DFT results

We ran r2SCAN meta-GGA on Ir1 Rh6 Sc1 (Fm3̄m, #225) and found that its R at λ = 450 nm is 68 %, its R at λ = 550 nm is 78 %, its R at λ = 633 nm is 79 % and its R at λ = 650 nm is 79 %.
When Pd3Au2In2 (R-3m) is calculated with r2SCAN meta-GGA, the R at λ = 450 nm is 42 %, the R at λ = 550 nm is 55 %, the R at λ = 633 nm is 63 % and the R at λ = 650 nm is 65 %.
We ran r2SCAN meta-GGA on Ga5 Ru6 Ti1 (Cmmm, #65) and found that its R at λ = 450 nm is 48 %, its R at λ = 550 nm is 43 %, its R at λ = 633 nm is 36 % and its R at λ = 650 nm is 36 %.
We ran r2SCAN+rVV10 on Cs1 Se2 U1 (R3̄m, #166) and found that its R at λ = 450 nm is 19 %, its R at λ = 550 nm is 14 %, its R at λ = 633 nm is 12 % and its R at λ = 650 nm is 11 %.
When CaPt6Ga4 (P-6m2) is calculated with r2SCAN meta-GGA, the R at λ = 450 nm is 54 %, the R at λ = 550 nm is 53 %, the R at λ = 633 nm is 56 % and the R at λ = 650 nm is 57 %.
When Ca5 La1 Zn6 (Cmmm, #65) is calculated with r2SCAN meta-GGA, the R at λ = 450 nm is 55 %, the R at λ = 550 nm is 62 %, the R at λ = 633 nm is 59 % and the R at λ = 650 nm is 58 %.
When Ca1 Cu8 Sc3 (P3m1, #156) is calculated with r2SCAN meta-GGA, the R at λ = 450 nm is 49 %, the R at λ = 550 nm is 53 %, the R at λ = 633 nm is 61 % and the R at λ = 650 nm is 62 %.
We ran r2SCAN meta-GGA on Cu1 Mg8 Pt2 (Immm, #71) and found that its R at λ = 450 nm is 64 %, its R at λ = 550 nm is 60 %, its R at λ = 633 nm is 68 % and its R at λ = 650 nm is 71 %.